DFT results

- GeS$_{2}$ in I$\bar{4}$2d, at p = 6 GPa: r²SCAN theoretical band gap 2.25 eV [experimental value: GeS2 (amorphous, glass) at ambient pressure: optical gap = 3.2 eV (approximate)]
- CdMg$_{2}$S$_{3}$ in Cc: HSE theoretical band gap 3.59 eV
- CdMg$_{3}$O$_{4}$ in P$\bar{6}$m2, at the lattice parameters of Mg$_{3}$ZnO$_{4}$: CAM-B3LYP theoretical band gap 6.47 eV
- Li$_{5}$NBr$_{2}$ in Immm: WC theoretical band gap 2.14 eV